Compound  Space group  expt.  Functional  Unit-cell edge length a [Å]  c [Å]  ρ [g/cc]  Mean nearest-neighbour distance [Å]  Mg–neighbour distance averaged over the 4 closest atoms [Å]
MgN2Si  P3m1  MgN2Si (Pna21): density = 3.14 g/cm³ (ceramic, 300 K)  PBE  3.108  5.303  3.009  1.793  2.019